Calculated properties

cubic Ag2HgSi [F-43m, no. 216]
functional: revPBE
computed Eg: 0.00 eV

tetragonal BaSrZr2O6 [P4/mmm, no. 123], +5.4% shear deformation between [100] and [001]
functional: optB86b-vdW
computed Eg: 3.03 eV

rhombohedral ordered ZnSe0.5Te0.5 [R3m, no. 160]
functional: HSE06@PBE
computed Eg: 1.36 eV
experiment: ZnSe0.5Te0.5 (alloy, F-43m): band gap 2.3 eV

trigonal ordered Hf0.5Zr0.5Se2 [P-3m1, no. 164], ε_biax = +2% in the (0001) plane, all other strains zero
functional: GW (G₀W₀@PBE)
computed Eg: 0.84 eV